First-principles data

TaVO5 [Pnma], As substituting for O (site 1 of 4), 1 in 20
functional: PBEsol
remark: doubtful
total magnetic moment per cell: 0.500 Bohr magnetons
maximum atom-resolved spin moment: 0.202 Bohr magnetons

hexagonal diamond Si, substitutional manganese, 1 in every 72 substituted
functional: HSE06
total magnetic moment per cell: 3 Bohr magnetons
maximum atom-resolved spin moment: 3.760 Bohr magnetons

Ba2HfTe4 [P21/m], neutral Hf vacancy, 28-atom cell
functional: r2SCAN
total magnetic moment per cell: 2 Bohr magnetons

Rb3BiF6 [R3, no. 146], neutral oxygen interstitial defect, 30 atoms per supercell
functional: vdW-DF
total magnetic moment per cell: 2 Bohr magnetons
maximum atom-resolved spin moment: 1.190 Bohr magnetons

two-layer pseudowollastonite (CaSiO3), calcium-site scandium (site 1 of 2), 1 in every 6 substituted
functional: mBEEF
total magnetic moment per cell: 1 Bohr magnetons
maximum atom-resolved spin moment: 0.761 Bohr magnetons

SrN6 [Fddd], neutral N vacancy (2-fold site), 56-atom cell
functional: vdW-DF-cx
total magnetic moment per cell: 1 Bohr magnetons
maximum atom-resolved spin moment: 0.389 Bohr magnetons

GeS2 [I-42d], Pd substituting for Ge, 1 in 10
functional: PBEsol
total magnetic moment per cell: 2 Bohr magnetons
maximum atom-resolved spin moment: 0.442 Bohr magnetons

Na4MgSi2Se6 [C2, no. 5], neutral antisite magnesium on the sodium sublattice (site 3 of 4), 26 atoms per supercell
functional: TASK
total magnetic moment per cell: 0.994 Bohr magnetons
maximum atom-resolved spin moment: 0.097 Bohr magnetons